Calculated properties

## BaRh3Pb2 (P6/mmm)
r2SCAN-L results
remark: doubtful: it includes the strain energy of another functional's geometry
formation energy: -0.3 eV per atom

## HfFeIr2 (P4/mmm)
DFT (r2SCAN) results
remark: doubtful: it relaxed to a cell whose proportions differ from the given one's by over 8%
volume: 15 Å³ per atom

## Lu2O2Se (P-3m1)
DFT (r2SCAN) results
remark: doubtful: it includes the strain energy of another functional's geometry
formation energy: -3.4 eV per atom

## BaSrCr4O8 (P-31m)
DFT (LDA) results
calculated band gap: 0.0 eV

## Mg3Hg2Se5 (I-4m2), +1.5% biaxial strain in the (001) plane, other dimensions held
DFT (PBEsol) results
hole mass (harmonic mean over directions): 0.260 m_e
energy relative to the unstrained cell: 3.828 meV/atom
mean in-plane stress, positive in tension: 1.486 GPa

## HfPdNiAl (P-6m2)
DFT (r2SCAN) results
volume: 16 Å³ per atom

## PbAu2SiS4 (I222)
AM05 results
remark: doubtful: it includes the strain energy of another functional's geometry
formation energy: -0.3 eV per atom

## Ta2Nb2GeP7 (P1)
DFT (PBEsol) results
volume: 16 Å³ per atom

## Zn2MoO4 (C2/c), +2.4% uniaxial strain along [010]
DFT (PBEsol) results
remark: doubtful
electron effective mass: 0.46 electron masses

## BeCu2ZrS4 (Ama2)
DFT (r2SCAN) results
calculated band gap: 0.6 eV

## LiSb3O4Br2 (Amm2)
B1WC results
calculated band gap: 2.6 eV

## GdRhP (I4_1md)
DFT (r2SCAN) results
formation energy: -1.4 eV per atom